According to transition-state theory on rev-vdW-DF2//r2SCAN+rVV10, the reaction O-H* + Hf(MeCp)2Me(OMe) → O-Hf(MeCp)2(OMe)* + CH4 (Hf(MeCp)2Me(OMe) = methoxo(methyl)bis(methylcyclopentadienyl)hafnium) on model native oxide of Cu: Cu2O(100), bridging OH coverage 5.6 per nm² (lateral cell area 1.43 nm², under 10 Pa of gas) (remark: this method missed its lab check on sticking probabilities; with estimated vibrations) has a log10 of the net rate per site in s⁻¹ at 150 °C, ignoring competing reactions of -4.1, a log10 of the net rate per site in s⁻¹ at 250 °C, ignoring competing reactions of -4.0, a log10 of the net rate per site in s⁻¹ at 350 °C, ignoring competing reactions of -4.0 and a log10 of the net rate per site in s⁻¹ at 450 °C, ignoring competing reactions of -3.9. According to r2SCAN-D4//ωB97X-D3(BJ), the gas-phase DI channel e⁻ + CrOF3 → 2e⁻ + CrF3⁺ + O (remark: not checked against measurements) has a thermodynamic threshold (T = 0 K) of 15.48 eV. At the ωB97M-V//ωB97X-D3(BJ) level, gaseous GeS2 (name: germanium disulfide) shows a S 3p contribution to the orbital occupied by the extra electron at the optimized anion geometry of 56 %, a Ge 4p contribution to the orbital occupied by the extra electron at the optimized anion geometry of 21 %, a Ge 4s contribution to the orbital occupied by the extra electron at the optimized anion geometry of 17 %, a portion of the geometry-optimised anion's extra-electron orbital falling outside the shells occupied in the free atoms of 6 % and a root-mean-square orbital radius r_rms of the excess electron (relaxed anion) of 2.2 Å. According to rev-vdW-DF2 on r2SCAN+rVV10 geometries, one Ne atom in H-free a-SiO_xC_y with 9 at.% C (cell composition Si42C10O64) (at the bottleneck of one simulation cell, within a ring of 14 Si, 1 C and 13 O, centered 2.97 Å from the nearest atom of the unperturbed glass, shortest contact Ne···O 2.97 Å) (remark: not checked against measurements; the glass is a bond-switching model; the top is approximate, as no saddle converged) has a permeation barrier (highest point on the lowest-barrier path through the glass, relative to the free gas) of -0.06 eV and a migration energy E_m (deepest site to the peak of the lowest-barrier path across the glass) of 0.04 eV. At the DFT-LDA level, tetragonal (P42/nmc) ZrO2 with La on 6.25% of the cation sites and compensating vacancies on 1.56% of the O sites (clamped to the polar phase's (111) plane at +3% biaxial strain, in its own lowest orientation, one quasi-random Zr30La2O63 cell) (remark: the same calculation in r2SCAN+rVV10 missed its lab check; the tetragonal cell is distorted, and is tetragonal only on average; linear only in small fields) shows a direction-averaged clamped-strain static permittivity of 40.0, a static κ normal to the film at fixed strain, fourfold axis about 55° off the film normal of 24.0, a lowest eigenvalue of the clamped static dielectric tensor of 21.5, an intermediate principal value of the clamped static dielectric tensor of 29.5 and a largest principal low-frequency dielectric constant, clamped (fixed strain) of 69.1. According to LAK on r2SCAN geometries, an In atom (neighbours O at 2.14, 2.14, 2.14, 2.22, 2.24 and 2.32 Å; nearest metal Zn at 3.17 Å; 4.65 Å from the defect) at an O vacancy (charge +1; the missing O was bonded to 1 In, 1 Ga and 1 Zn; nearest metals Ga at 1.7 Å, Zn at 2.0 Å, In at 2.1 Å, In at 3.2 Å and Zn at 3.5 Å) in amorphous In-Ga-Zn-O (In:Ga:Zn = 2:3:1) (remark: not checked against measurements; a learned potential made the glass; the isotropic part lacks core polarization; this form is never the stable one in HSE06) has a ¹¹⁵In hyperfine tensor average (A_xx + A_yy + A_zz)/3 of 48.8 MHz, a principal value of A(¹¹⁵In) with the smallest magnitude of 47.5 MHz, a ¹¹⁵In HFCC (intermediate-magnitude principal component) of 47.6 MHz and a ¹¹⁵In hyperfine interaction along the principal axis of strongest coupling of 51.3 MHz. At the r2SCAN on r2SCAN+rVV10 geometries level, a Hf atom (bonded to 4 Cl, and to 2 Ru of the surface) of intact adsorbed HfCl4 on bare Ru(0001) (coverage 0.99 per nm²) shows a Bader charge on Hf in the ground state of 2.04 e, a Bader atomic charge q(Hf) in the core-hole final state, hole charge counted of 1.77 e and a ΔN_Bader of the adsorbate (core-hole state minus ground state, overestimates charge transfer) of 1.08. At the r2SCAN meta-GGA level, Ca2Pd3Ge (space group R-3m) shows a lattice parameter a (hexagonal setting) of 5.615 Å and a c_hex of 12.312 Å. According to transition-state theory on HSE06-D3(BJ)//r2SCAN+rVV10, the reaction O-H* + SiH2I2 → O-SiH2I* + HI on methylated amorphous SiO2 (a model of SiOCH), with 2.8 Si-CH3 and 1.4 OH per nm² (1.45 nm² cell, gas at 10 Pa) (remark: r2SCAN+rVV10 missed its lab check on sticking probabilities; one patch of a glass that a learned potential made; the slab may have a lower form) has a log10 of the net rate per site in s⁻¹ at 150 °C, ignoring competing reactions of -3.9, a log10 of the net rate per site in s⁻¹ at 250 °C, ignoring competing reactions of -3.5, a log10 of the net rate per site in s⁻¹ at 350 °C, ignoring competing reactions of -3.3 and a log10 of the net rate per site in s⁻¹ at 450 °C, ignoring competing reactions of -3.0. According to DFT-LDA, polar orthorhombic (Pca21) HfO2 with Y on 6.25% of the cation sites and Nb on 6.25% of the cation sites ((001) film at -2% biaxial strain, one quasi-random Hf28Y2Nb2O64 cell, single domain, axis 1 the long one and 3 along the polarization as counted from fluorite) (remark: not checked against measurements) has an effective d33 of a film clamped by its substrate, along the film normal of -2.25 pm/V. At the B2GP-PLYP-D3(BJ)//ωB97X-D3(BJ) level, the gas-phase dissociative electron attachment e⁻ + SiH(CF3) → Si(CF3)⁻ + H (remark: not checked against measurements) shows a thermodynamic threshold (T = 0 K) of 1.35 eV. At the HSE06 on r2SCAN geometries level, glide on (111) with slip vector 1/2[1-10] in indium arsenide (InAs) (space group F-43m) (shuffle set, p = 10×10²⁰ cm⁻³) (remark: not checked against measurements; the cell has little or no gap) shows an unstable stacking energy, atoms relaxed laterally as well as along the fault normal of 786 mJ/m².